Formula	System	Functional	Remark	Result
short-circuited metal-ferroelectric-metal capacitor of P4mm PbTiO3(001) with SrO-terminated SrRuO3(001) as the metal	25 cation planes thick, ending in TiO2, cubic perovskite SrRuO3 strained to fit the film, abrupt single-domain model, planes counted from the interface that the polarization points away from	r2SCAN+rVV10	not checked against measurements	local cation–anion polar displacement normal to the interface at cation plane 19 0.23 Å; local cation–anion polar displacement normal to the interface at cation plane 20 0.28 Å; local cation–anion polar displacement normal to the interface at cation plane 21 0.22 Å; local cation–anion polar displacement normal to the interface at cation plane 22 0.28 Å; local cation–anion polar displacement normal to the interface at cation plane 23 0.22 Å; local cation–anion polar displacement normal to the interface at cation plane 24 0.27 Å
short-circuited metal-ferroelectric-metal capacitor of P4mm BaTiO3(001) with SrO-terminated SrRuO3(001) as the metal	21 cation planes thick, ending in TiO2, cubic perovskite SrRuO3 strained to fit the film, abrupt single-domain model, planes counted from the interface that the polarization points away from	r2SCAN+rVV10	not checked against measurements	local cation–anion polar displacement normal to the interface at cation plane 19 0.10 Å; local cation–anion polar displacement normal to the interface at cation plane 20 0.09 Å; local cation–anion polar displacement normal to the interface at cation plane 21 0.06 Å